{"compound": "trigonal SrCa₂CuSi₂O₈", "space_group": "P-3m1", "method": "MACE-MPA-0 (machine-learned potential)", "lowest optical phonon frequency at Γ (imaginary shown as negative) [cm^-1]": -164.2}
{"compound": "rhombohedral NaHgN₃O₆", "space_group": "R3", "method": "BEEF-vdW", "electron band mass [mₑ]": 0.37}
{"compound": "TlBiF6", "space_group": "R-3", "method": "PBEsol", "average volume per atom [A^3/atom]": 16.6}
{"compound": "FeIrMnGa", "space_group": "F-43m", "method": "PBEsol", "remark": "without LO-TO splitting", "maximum zone-center phonon frequency (no LO-TO splitting) [cm^-1]": 255}
{"compound": "rhombohedral silver aluminum sulfide", "space_group": "R3m", "method": "PBEsol", "enthalpy of formation [eV atom⁻¹]": -0.72}
{"compound": "rhombohedral W₄V₃", "space_group": "R-3m", "method": "PBEsol", "lowest optical phonon frequency at Γ (imaginary shown as negative) [cm^-1]": 128.1}
{"compound": "orthorhombic Hf₅ZrSn₂Ge", "space_group": "Amm2", "system": "uniaxial [010] strain of +1.2%", "method": "PBEsol", "average volume per atom [A^3/atom]": 20.9}
{"compound": "tetragonal Ba₂MnSe₄", "space_group": "I4/mmm", "method": "BEEF-vdW", "remark": "not the ground state", "average DOS within approximately ±0.4 eV of the Fermi level [states/eV per atom]": 0.709, "largest local magnetic moment (spin contribution) [μB]": 3.165}
{"compound": "NdNiAl2", "space_group": "Cmcm", "method": "PBEsol", "volumetric mass density [g/cm^3]": 5.844, "mean NN distance [Å]": 2.519, "cell parameter a [Å]": 4.057, "unit-cell parameter b [Å]": 10.43, "unit cell dimension c [Å]": 6.902, "average distance from the Nd site to its 13 nearest neighbors [Å]": 3.197}
{"compound": "Ta3Al", "space_group": "P4/mmm", "method": "PBEsol", "average volume per atom [A^3/atom]": 17.1}
{"compound": "tetragonal Sr₂HfNiO₆", "space_group": "P4/mmm", "system": "-1.5% (110) biaxial strain", "method": "HSE06", "largest local magnetic moment (spin contribution) [μB]": 0.939}
{"compound": "orthorhombic copper(I) dicyanamide", "space_group": "Cmcm", "method": "LDA", "electron band mass [mₑ]": 0.31}